First-principles data

B2NP (space group P-4m2) by GFN1-xTB (tight binding) -> electron effective mass 0.63 mₑ
InAl4PSb4 (space group I-4) by PBEsol (remark: doubtful) -> electron effective mass 0.31 mₑ
Pb₂CdO₂I₂ (space group C2/m, no. 12) by LDA (remark: doubtful) -> electron effective mass 0.39 mₑ
PbHgSeTe (space group Cm, no. 8) by HISS -> electron effective mass 0.16 mₑ
In₂Si₄O₁₁ (space group P-1, no. 2) by rVV10 -> electron effective mass 0.55 mₑ
Na3LiSn2O6 (space group P1) by MS0 -> electron effective mass 0.41 mₑ
CsRbH₂Br₄ (space group I422, no. 97) by HSE06 -> electron effective mass 0.37 mₑ
BeCN₂ (space group I-4m2, no. 119) by r²SCAN+D3(BJ) -> electron effective mass 0.74 mₑ
SrMgO₂ (space group P3₁21, no. 152) by r²SCAN+D4 -> electron effective mass 0.41 mₑ
Mg2AlNbO6 (space group Fm-3m) by AM05 -> electron effective mass 0.32 mₑ
In2AlP2Sb (space group Cm) by mBJ -> electron effective mass 0.13 mₑ
Zn₂AlGa₃O₈ (space group R-3m, no. 166) by r²SCAN+D4 -> electron effective mass 0.29 mₑ
La₂YCu₃O₆ (space group C2/m, no. 12) by N12 (remark: doubtful) -> electron effective mass 1.13 mₑ
Zn₈SeTe₇ (space group P-4m2, no. 115) by r²SCAN+D3(BJ)-ATM -> electron effective mass 0.12 mₑ
NaK₂AgO₂ (space group I4/mmm, no. 139) by HSE06 -> electron effective mass 0.85 mₑ
Zn₄STe₃ (space group P3m1, no. 156) by r²SCAN -> electron effective mass 0.17 mₑ
Cd₂HgZn₃S₆ (space group P3m1, no. 156) by r²SCAN+SOC -> electron effective mass 0.16 mₑ
CaMgGe (space group F-43m, no. 216) by TASK -> electron effective mass 0.34 mₑ
KAgCaSeS (space group P-1, no. 2) by r²SCAN -> electron effective mass 0.60 mₑ
KNaTeBr₂Cl₄ (space group C2, no. 5) by LDA -> electron effective mass 1.06 mₑ
Mg2SiGeO6 (space group C2/m) by LDA -> electron effective mass 0.37 mₑ
AuCl (space group I41/amd) by GLLB-SC -> electron effective mass 1.25 mₑ
RbBaSrO6Cl (space group R3m) by PBEsol -> electron effective mass 0.65 mₑ
MgAl2Te4 (space group R-3m) by BEEF-vdW -> electron effective mass 0.16 mₑ
Rb₂Zn₂OSe₂ (space group C2/m, no. 12) by r²SCAN -> electron effective mass 0.24 mₑ
Tl₃TaTe₄ (space group I-43m, no. 217) by PBEsol -> electron effective mass 0.57 mₑ
HfZr₂SnC₄ (space group P3m1, no. 156) by PBEsol -> electron effective mass 0.51 mₑ
CsTaOI₃Br (space group P1, no. 1) by PBEsol -> electron effective mass 1.03 mₑ
Li2CdGeBr6 (space group R3) by TASK -> electron effective mass 0.84 mₑ
Al₃BP₂As₂ (space group Pmm2, no. 25) by r²SCAN -> electron effective mass 0.35 mₑ
RaBaSe₂ (space group R-3m, no. 166) by r²SCAN+SOC -> electron effective mass 0.43 mₑ
BaSrCl₄ (space group P4/mmm, no. 123), 1/1 SL by LDA+SOC -> electron effective mass 0.45 mₑ